r2SCAN+rVV10 run on Cs8Br3Cl4 (C2/m) finished: conduction-band effective mass along b = 0.64 m_e, effective electron mass in the a direction = 0.64 m_e, conduction-band effective mass normal to the (001) plane = 3.9 m_e
r2SCAN run on triclinic CuPtF₆ (P-1) finished: electron effective mass at 9° from [011] = 7.1 m_e, electron effective mass at 23° from [11−1] = 15 m_e, electron effective mass at 8° from [1−10] = 23 m_e
r2SCAN+U+rVV10 run on triclinic Ni(CO₃)(O₂) (P1) finished: electron effective mass at 7° from the b axis = 9.9 m_e, effective electron mass at 10° to the a direction = 24 m_e
r2SCAN+U+rVV10 run on triclinic Fe(O₂)F₂ (P-1) finished: conduction-band effective mass along b = 4.7 m_e
r2SCAN run on Ba6Ge2N (P21/c) finished: conduction-band effective mass along b = 0.81 m_e, conduction-band effective mass normal to the (001) plane = 0.84 m_e, effective electron mass in the a direction = 15 m_e
r2SCAN+U run on MgCo3FeO8 (C2/m) finished: conduction-band effective mass along b = 3.3 m_e, electron effective mass at 18° from [101] = 37 m_e
r2SCAN+rVV10 run on monoclinic K₈Br₄Cl₃ (C2/m) finished: effective electron mass at 7° to the a direction = 1.4 m_e, electron effective mass perpendicular to that direction = 0.84 m_e
r2SCAN run on tetragonal Fr₂CuF₈ (I4/mmm) finished: electron effective mass in the ab plane = 47 m_e
r2SCAN run on trigonal CsRbBiF₆ (P-31c) finished: electron effective mass in the ab plane = 31 m_e, c-axis electron effective mass = 24 m_e
r2SCAN+U run on triclinic Li₃Cr₂O₅ (P-1) finished: electron effective mass at 19° from the normal to the ab plane = 30 m_e
r2SCAN+rVV10 run on triclinic RbY₆C₂Br₁₂ (P-1) finished: effective electron mass at 9° to the a direction = 1.1 m_e, effective mass of electrons (18° from the normal to the a–c plane) = 6.1 m_e
r2SCAN run on monoclinic AgMgPdF₆ (C2/c) finished: conduction-band effective mass along b = 3.6 m_e, electron effective mass at 4° from [10−1] = 4.5 m_e, electron effective mass at 29° from [101] = 18 m_e
r2SCAN run on triclinic Sr₂AgF₆ (P-1) finished: electron effective mass at 11° from [110] = 12 m_e
r2SCAN+U+rVV10 run on monoclinic TiF₂ (titanium(II) fluoride) (Pc) finished: c-axis electron effective mass = 1.1 m_e, conduction-band effective mass along b = 2.3 m_e
r2SCAN+rVV10 run on Cs2AmCl6 (I4/mmm) finished: c-axis electron effective mass = 4.8 m_e
r2SCAN+U+rVV10 run on triclinic Rb₂Fe₂Br₇ (P1) finished: electron effective mass at 3° from [101] = 37 m_e
r2SCAN run on trigonal KLiBiF₆ (P-31c) finished: electron effective mass in the ab plane = 7.2 m_e, c-axis electron effective mass = 19 m_e
r2SCAN run on triclinic TlPdTc₂O₈ (P-1) finished: electron effective mass at 2° from the b axis = 0.61 m_e, electron effective mass at 12° from the normal to the ab plane = 11 m_e, effective electron mass at 20° to the a direction = 25 m_e
r2SCAN+U+rVV10 run on monoclinic MoS₂Cl₃ (P2₁/c) finished: effective electron mass at 5° to the a direction = 1.2 m_e, electron effective mass at 5° from the normal to the ab plane = 4.3 m_e, conduction-band effective mass along b = 5.2 m_e
r2SCAN+U+rVV10 run on triclinic Mn(CO₃)(O₂) (P1) finished: electron effective mass at 20° from the b axis = 3.6 m_e, electron effective mass at 8° from [11−1] = 5.1 m_e, electron effective mass at 23° from the normal to the bc plane = 9.3 m_e
r2SCAN run on BaRh(SO4)2 (P-1) finished: electron effective mass at 15° from the normal to the bc plane = 13 m_e, electron effective mass at 9° from the b axis = 22 m_e
r2SCAN run on monoclinic K₅UO₆ (C2/m) finished: effective electron mass in the a direction = 25 m_e
r2SCAN run on Na2BiF6 (P42/mnm) finished: electron effective mass in the ab plane = 7.2 m_e, c-axis electron effective mass = 5.2 m_e
r2SCAN+rVV10 run on monoclinic Cs₆Br₃Cl₂ (C2/m) finished: effective electron mass at 2° to the a direction = 1.1 m_e, electron effective mass at 2° from the normal to the ab plane = 1.9 m_e, conduction-band effective mass along b = 2.5 m_e
r2SCAN+U run on monoclinic AgMo(SO₄)₂ (C2/m) finished: conduction-band effective mass along b = 2.1 m_e, electron effective mass at 15° from [10−1] = 3.3 m_e, electron effective mass at 21° from [101] = 11 m_e
r2SCAN run on Cs2AgCuF6 (I4/mmm) finished: electron effective mass in the ab plane = 8.9 m_e, c-axis electron effective mass = 0.56 m_e
r2SCAN+U run on tetragonal Rb₂NaNiF₆ (I4/mmm) finished: electron effective mass in the ab plane = 3.5 m_e
r2SCAN run on Ag2NiGeS4 (P1) finished: electron effective mass at 15° from [10−1] = 1.9 m_e, effective mass of electrons (20° from the normal to the a–c plane) = 6.8 m_e, electron effective mass at 13° from [111] = 8.6 m_e
r2SCAN run on trigonal BaPtIO₆ (P312) finished: electron effective mass in the ab plane = 5.1 m_e, c-axis electron effective mass = 45 m_e
r2SCAN run on monoclinic Rb₂BiF₆ (P2₁/c) finished: conduction-band effective mass along b = 8.9 m_e, electron effective mass at 22° from the normal to the bc plane = 9.5 m_e, electron effective mass at 5° from [10−1] = 23 m_e
r2SCAN run on triclinic Rb₂KHg₃F₁₂ (P-1) finished: electron effective mass along [01−1] = 2.2 m_e
r2SCAN run on orthorhombic Zr₆BCl₁₄ (Cmce) finished: effective electron mass in the a direction = 37 m_e, c-axis electron effective mass = 39 m_e